## initially bare anatase TiO2(101), after replacing 5.2 O per nm² by S, 1.16 nm² cell
r²SCAN+rVV10 results
remark: from a provisional projection
mean S-Ti ICOHP for added sulfur bonded to 2 Ti: -4.32 eV
mean ICOBI per S–Ti bond, added S with 2 Ti neighbours: 1.03